## InAlP2 (P-4m2) with a substitutional Mg concentration of 3.4×10²⁰/cm³ (3.12% of Al lattice sites), periodically doped ordered alloy, neutral impurities, r2SCAN cell parameters from before doping, excluding SOC
LAK on r2SCAN geometries results
remark: the same calculation in HSE06 missed its lab check
c-axis optical mass m*_opt (undoped host, rigid bands, same hole concentration): 0.749 m_e
conductivity effective mass perpendicular to c for the undoped host with rigid bands at the same hole concentration: 0.591 m_e

## ZnO (P63mc) with P on 6.25% of the Zn sites (2.6×10²¹ cm⁻³), periodic array of neutral dopants, at the undoped r2SCAN lattice, site symmetry m, no spin-orbit coupling
r²SCAN results
remark: the same calculation in HSE06 missed its lab check
c-axis optical effective mass of the undoped host at the same electron density in the rigid-band approximation: 0.570 m_e
conductivity effective mass perpendicular to c (pristine host, rigid-band model, same electron density): 0.592 m_e

## Si3Ge (P-4m2) with a substitutional B concentration of 3.8×10²⁰/cm³ (1.04% of Si lattice sites), ordered alloy, periodic charge-neutral dopants, site bordering 4 Si, lattice of the undoped alloy from r2SCAN, site point group -42m, no spin-orbit coupling
HSE06 on r2SCAN geometries results
remark: this method missed its lab check; another form is close in energy, and other methods may prefer it
c-axis optical mass m*_opt (undoped host, rigid bands, same hole concentration): 0.329 m_e
conductivity effective mass perpendicular to c for the undoped host with rigid bands at the same hole concentration: 0.333 m_e

## Zn2SnO4 (P4122) with W on 6.25% of the Sn sites (7.7×10²⁰ cm⁻³), periodic array of neutral dopants, at the undoped r2SCAN lattice, no spin-orbit coupling
LAK on r2SCAN geometries results
remark: the same calculation in HSE06 missed its lab check; dopant states pin the Fermi level, so the carrier count is an estimate
c-axis optical effective mass of the undoped host at the same electron density in the rigid-band approximation: 0.384 m_e
conductivity effective mass perpendicular to c (pristine host, rigid-band model, same electron density): 0.379 m_e

## InGaZnO4 (R3m) with Hf on 4% of the Zn sites (4.9×10²⁰ cm⁻³), crystal with Ga and Zn in separate layers, periodic array of neutral dopants, at the undoped r2SCAN lattice, no spin-orbit coupling
LAK on r2SCAN geometries results
remark: the same calculation in HSE06 missed its lab check
c-axis optical effective mass of the undoped host at the same electron density in the rigid-band approximation: 0.426 m_e
conductivity effective mass perpendicular to c (pristine host, rigid-band model, same electron density): 0.412 m_e

## wurtzite CdSe (P63mc) with I on 1.39% of the Se sites (2.4×10²⁰ cm⁻³), periodic array of neutral dopants, at the undoped r2SCAN+rVV10 lattice, no spin-orbit coupling
LAK on r2SCAN geometries results
remark: the same calculation in HSE06 missed its lab check
c-axis optical effective mass of the undoped host at the same electron density in the rigid-band approximation: 0.252 m_e
conductivity effective mass perpendicular to c (pristine host, rigid-band model, same electron density): 0.278 m_e

## anatase TiO2 (I41/amd) with Ta on 6.25% of the Ti sites (1.8×10²¹ cm⁻³), periodic array of neutral dopants, at the undoped r2SCAN lattice, no spin-orbit coupling
r²SCAN results
remark: the same calculation in HSE06 missed its lab check
c-axis optical effective mass of the undoped host at the same electron density in the rigid-band approximation: 13.7 m_e
conductivity effective mass perpendicular to c (pristine host, rigid-band model, same electron density): 0.760 m_e

## Zn2SnO4 (P4122) with Ta at 3.1×10²¹ cm⁻³ on 25% of Sn sites, periodic neutral impurities, r2SCAN lattice of the undoped host, spin-orbit coupling neglected
HSE06 on r2SCAN geometries results
remark: this method missed its lab check
c-axis optical effective mass of the undoped host at the same electron density in the rigid-band approximation: 0.556 m_e
conductivity effective mass perpendicular to c (pristine host, rigid-band model, same electron density): 0.573 m_e

## HfS2 (P-3m1) with 1.04% N substitution for S (3.1×10²⁰ cm⁻³), layered crystal in bulk form, neutral dopant superlattice, r2SCAN+rVV10 cell parameters of the undoped host, SOC excluded
TASK on r2SCAN+rVV10 geometries results
remark: the same calculation in HSE06 missed its lab check
c-axis optical mass m*_opt (undoped host, rigid bands, same hole concentration): 0.393 m_e
conductivity effective mass perpendicular to c for the undoped host with rigid bands at the same hole concentration: 2.52 m_e

## InGaZnO4 (R3m) with Ta on 4% of the Ga sites (4.9×10²⁰ cm⁻³), crystal with Ga and Zn in separate layers, periodic array of neutral dopants, at the undoped r2SCAN lattice, no spin-orbit coupling
LAK on r2SCAN geometries results
remark: the same calculation in HSE06 missed its lab check
c-axis optical effective mass of the undoped host at the same electron density in the rigid-band approximation: 0.426 m_e
conductivity effective mass perpendicular to c (pristine host, rigid-band model, same electron density): 0.412 m_e

## wurtzite CdSe (P63mc) with Cl on 6.25% of the Se sites (1.1×10²¹ cm⁻³), periodic array of neutral dopants, at the undoped r2SCAN+rVV10 lattice, no spin-orbit coupling
TASK on r2SCAN geometries results
remark: the same calculation in HSE06 missed its lab check
c-axis optical effective mass of the undoped host at the same electron density in the rigid-band approximation: 0.441 m_e
conductivity effective mass perpendicular to c (pristine host, rigid-band model, same electron density): 0.492 m_e

## rutile GeO2 (P42/mnm) containing 1.5×10²¹ cm⁻³ substitutional W on Ge sites (4.17% site fraction), neutral dopant superlattice, lattice fixed at the undoped r2SCAN value, D_2h site, without SOC
r²SCAN results
remark: the same calculation in HSE06 missed its lab check; another form is close in energy, and other methods may prefer it; dopant states pin the Fermi level, so the carrier count is an estimate
c-axis optical effective mass of the undoped host at the same electron density in the rigid-band approximation: 0.249 m_e
conductivity effective mass perpendicular to c (pristine host, rigid-band model, same electron density): 0.315 m_e